ZnAu4Ba2Ge3 (P-4m2) by r2SCAN -> occupation n_5p per Ba atom 6.0, barycentre of the filled part of the Ba 5p band referenced to the Fermi energy -13.50 eV, occupation n_5d per Au atom 9.7, barycentre of the filled part of the Au 5d band referenced to the Fermi energy -4.91 eV, occupation n_3d per Zn atom 10, barycentre of the filled part of the Zn 3d band referenced to the Fermi energy -7.71 eV